DFT results

| formula | symmetry | functional | formation energy [eV per atom] |
|---|---|---|---|
| K3Ag2AuAs2 | P2/c | HSE06 | -0.47 |
| monoclinic In8Bi2AsP3 | Pm | LDA | -0.05 |
| GeRhF6 | R-3 | r²SCAN | -2.13 |
| UGeO4 | I41/amd | HSE06 | -2.76 |